compound  symmetry  theory  volume per atom [Å^3/atom]
Zn2(BO3)Cl  R-3c  r2SCAN  18.1
KPbF3  P213  r2SCAN  20.7
Co2SiP  P21/c  r2SCAN  11.3
Li2VP2O7  P-1  r2SCAN+U  11.0